First-principles data

## GaInZnO4 in R3m, Zr dopant on a Zn site (Zr(Zn)), ordered approximant, 1e20 defects/cc, each with charge +2, excl. free-carrier scattering, directional avg.
r2SCAN + T-matrix and Boltzmann transport results
remark: this method missed its lab check on dopants that give free carriers; the defect's scattering is probably a little low; the real, disordered material conducts heat much less well
lattice thermal conductivity at 300 K (free paths limited by boundaries to 20 nm): 5.21 W/(m K)
lattice thermal conductivity at 300 K (free paths limited by boundaries to 100 nm): 9.03 W/(m K)
lattice thermal conductivity at 300 K (free paths limited by boundaries to 1000 nm): 15.2 W/(m K)